Calculated properties

* monoclinic hafnium(IV) oxide, Ag in an interstitial position ($\mathrm{Ag_{i}}$): HSE06 hybrid DFT (remark: further charges may be stable) (3+/2+) CTL above the VBM 1.02 eV, (3+/2+) CTL below the CBM 4.69 eV, (2+/+) CTL above the VBM 1.49 eV, (2+/+) CTL below the CBM 4.22 eV, (+/-) CTL above the VBM 4.80 eV, (+/-) CTL below the CBM 0.92 eV
* In$_2$TeS$_4$ in #87, (100) slab, top layer 2 S, then In$_2$Te, from the bulk band edges: r²SCAN+rVV10 valence band maximum below the vacuum level 6.45 eV
* Ti$_3$TeSe$_3$ in #12, statistically disordered mixed crystal: r²SCAN+rVV10 average magnitude of the local Ti spin moment (atomic spheres) 0.75 μB
* perovskite ytterbium orthochromite: r2SCAN meta-GGA average volume per atom 10.7 Å^3/atom
* Cr0.5Nb1.5GaC in P63/mmc, random alloy: r2SCAN meta-GGA heat of formation -0.44 eV/atom
* intermetallic VCoNiRh in #47, (001) slab, top layer VRh, then CoNi: r2SCAN meta-GGA WF 4.76 eV
* magnesium mercury selenide (Mg$_2$HgSe$_3$) in #9, Mg vacancy (VMg), crystallographic site 4a located at 0.0, 0.25, 0.5: r²SCAN+rVV10 with HSE06 band edges (-/2-) CTL above the VBM 1.26 eV, (-/2-) CTL below the CBM 0.94 eV
* CsNaTe in P4/nmm, Na vacancy: r²SCAN+rVV10 with HSE06 band edges (remark: further charges may be stable) zero-phonon line (ZPL) for electron capture at q = 0 2.13 eV, Franck–Condon relaxation energy on electron trapping by the 0 charge state 0.36 eV, mean phonon energy ħω for electron capture at q = 0 15 meV, lower-bound Huang-Rhys factor for capture of an electron by the defect with charge 0 24.6, classical energy barrier to non-radiative electron capture by the defect in charge state 0 2.17 eV, emission peak energy for radiative electron capture in charge state 0 1.77 eV
* SrZr(PO$_4$)$_2$ in #2, O vacancy (VO), Wyckoff 2i, x = 0.31, y = 0.9, z = 0.58, growth conditions giving the defect its lowest formation energy: r²SCAN with HSE06 band edges (remark: further charges may be stable) formation energy with the Fermi level at midgap 1.18 eV
* ScNi2Ga in Fm-3m, (111) surface, ending in half a plane of Sc over Ni: r2SCAN meta-GGA surface energy 1.84 J/m2
* Ag2Al2Te3S in C2, Cr on Al's site: r²SCAN+rVV10 with HSE06 band edges zero-phonon energy for hole capture at a centre of charge -1 1.20 eV, E$_{rel}$ (h⁺ capture at q = -1) 0.17 eV, mean phonon energy ħω for hole capture at q = -1 25 meV, lower bound on the electron–phonon coupling strength (Huang–Rhys S) for hole capture at defect charge -1 6.8, classical activation energy for non-radiative capture of a hole by the defect with charge -1 1.58 eV, peak photon energy emitted if hole capture by the -1 charge state is radiative 1.03 eV
* half-Heusler YAuSn in #216, (311) slab, top layer a half layer of Au, then Sn and, on the other side, top layer a half layer of Au, then Y: r2SCAN meta-GGA averaged surface energy E$_{surf}$ 1.42 J/m2, isotropic part of the mean tensile surface stress 0.4 N/m
* magnesium monosulfide (MgS) in #160, (11-20) slab, top layer MgS, then MgS, from the bulk band edges: r2SCAN meta-GGA E$_{vac}$ − E$_{CBM}$ 2.67 eV
* BaLa2ZnS5 in I4/mcm, Zr on La's site: r²SCAN with HSE06 band edges (remark: further charges may be stable) emission FWHM at room temperature for hole capture in charge state 0 0.37 eV
* w-aluminium nitride, complex of a Li substitutional on Al and an Y substitutional on Al (LiAl–YAl): HSE06 hybrid DFT (remark: the host may rearrange around Li_Al–Y_Al(+1)) E$_{bind}$ for $\mathrm{Li_{Al}}^{•}$ + $\mathrm{Y_{Al}}^{×}$ -> ($\mathrm{Li_{Al}}$-$\mathrm{Y_{Al}}$)$^{•}$ (positive if bound) 0.97 eV
* As2O5 in P41212, (101) surface, ending in As over O and O, from the bulk band edges: r2SCAN meta-GGA E$_{vac}$ − E$_{CBM}$ 6.01 eV